Simulation summary

Q: What does r2SCAN give for GaTi₃N (space group Cmcm)?
A: The volume per atom is 14 Å³/atom.